Simulation summary

* KCuS (Pnma), Pb dopant on a Cu site (Pb_Cu), 1 in 8: vdW-DF2 (remark: doubtful: it includes the strain energy of another functional's geometry) substitution energy 1.39 eV
* Gd3InO6 (R-3), Sn dopant on an In site (Sn_In) (site 2 of 2), 1 in 4: GGA-PBEsol substitution energy 1.12 eV
* In2PAs (Cm), Si substituting for In (site 1 of 8), 1 in 16: r2SCAN+rVV10 (remark: doubtful: it includes the strain energy of another functional's geometry) substitution energy 1.38 eV
* Zr6PdBi2 (P31m), Pb dopant on a Bi site (Pb_Bi), 1 in 6: MS-B86bl (remark: doubtful: it includes the strain energy of another functional's geometry) substitution energy 0.38 eV
* delafossite CuAlO2 (R-3m), Ag substituting for Cu, 1 in 16: GGA-PBEsol substitution energy 0.57 eV
* Sr2LaRh4Sb3 (C222), Ru dopant on a Rh site (Ru_Rh) (site 1 of 3), 1 in 12: r²SCAN (remark: doubtful: it includes the strain energy of another functional's geometry) substitution energy 0.70 eV
* RbGaSbH (P3m1), Bi dopant on a Sb site (Bi_Sb), 1 in 9: r2SCAN+D3(BJ) (remark: doubtful: it includes the strain energy of another functional's geometry) substitution energy 0.37 eV
* A15 V3Pt, W dopant on a Pt site (W_Pt), 1 in 8: rev-vdW-DF2 (remark: doubtful: it includes the strain energy of another functional's geometry) substitution energy 1.28 eV
* MgYZn (P31m), Cd substituting for Mg, 1 in 9: HSE (remark: doubtful: it includes the strain energy of another functional's geometry) substitution energy -0.34 eV
* Ca2Ir3NiGe4 (C222), In dopant on a Ge site (In_Ge) (site 1 of 3), 1 in 12: rMS-RPBEl (remark: doubtful: it includes the strain energy of another functional's geometry) substitution energy 0.87 eV
* HfZrSnSe6, Ta substituting for Zr in a sheet, 1 in 4: HSE (remark: doubtful: it includes the strain energy of another functional's geometry) substitution energy 2.02 eV
* Cd5HgS2Te4 (P3m1), As dopant on a Te site (As_Te) (site 4 of 4), 1 in 12: PBEsol+D3(BJ) (remark: doubtful: it includes the strain energy of another functional's geometry) substitution energy 0.91 eV
* ZrTi2NbN4 (P4mm), Sn dopant on a Ti site (Sn_Ti) (site 1 of 2), 1 in 8: GGA-PBEsol substitution energy 6.33 eV
* EuMg2Sb2 (P-3m1), Y dopant on a Eu site (Y_Eu), 1 in 6: GGA-PBEsol substitution energy 0.64 eV
* Ba2Ga3Sn (Pmm2), Sb dopant on a Sn site (Sb_Sn), 1 in 4: r2SCAN+SOC (remark: doubtful: it includes the strain energy of another functional's geometry) substitution energy -0.38 eV
* Sb4STe5, As dopant on a Te site (As_Te) (site 3 of 3) in a sheet, 1 in 10: r²SCAN (remark: doubtful) substitution energy 0.85 eV